{"formula": "Si(110) surface with each topmost Si atom capped by one hydrogen atom", "case": "reaction Si-H* + SiH4 → Si-SiH3* + H2, 1.25 nm² of surface per supercell", "xc": "r2SCAN+rVV10", "H-H separation at the saddle point (bond formed in the reaction) [angstrom]": 1.11, "Si-Si separation at the saddle point (bond formed in the reaction) [angstrom]": 2.74, "shorter of the two scissile silicon–hydrogen bond distances at the transition state [angstrom]": 1.69, "silicon–hydrogen distance in the transition state for the longer of the two such bonds broken in the reaction [angstrom]": 1.90, "lower limit of the transition-state imaginary frequency [cm^-1]": 1434, "ZPE correction to E_TS (reference: separated reactants) [eV]": -0.02}
{"formula": "H-terminated Si₀.₅Ge₀.₅(100)-(2×1) (one H per dimer atom)", "case": "reaction Ge-H* + BuSH → Ge-SBu* + H2 (BuSH = butanethiol), 1.22 nm² of surface per supercell", "xc": "r2SCAN+rVV10", "remark": "one random arrangement of the alloy", "H-H separation at the saddle point (bond formed in the reaction) [angstrom]": 0.78, "d_TS(S–Ge) of the bond formed in the reaction [angstrom]": 3.76, "Ge–H separation at the saddle point for the bond that breaks [angstrom]": 2.20, "S–H separation at the saddle point for the bond that breaks [angstrom]": 2.35, "lower limit of the transition-state imaginary frequency [cm^-1]": 229}